Calculated properties

PW91 run on MgCd (space group #156), neutral cadmium vacancy defect (v_Cd) (site 3 of 3), 24-atom cell, Mg-rich (remark: doubtful: it includes the strain energy of another functional's geometry) finished: defect formation enthalpy ΔHf = 0.68 eV
DFT-PBEsol run on ThRhGa (space group #157), neutral gallium antisite on the rhodium site (Ga_Rh) (next to 3 Ga and 6 Th), 27-atom cell, from the pure elements finished: defect formation enthalpy ΔHf = 1.20 eV
DFT-r2SCAN run on C15 ScAl2, neutral aluminum vacancy defect (v_Al), 24-atom cell, Sc-rich finished: defect formation enthalpy ΔHf = 1.29 eV
revPBE+D3(BJ) run on γ-GaSe, neutral selenium antisite on the gallium site (Se_Ga) (site 1 of 2), under +2% of biaxial strain in the (0001) plane, 28-atom cell, Se-rich (remark: doubtful: it includes the strain energy of another functional's geometry) finished: defect formation enthalpy ΔHf = 1.35 eV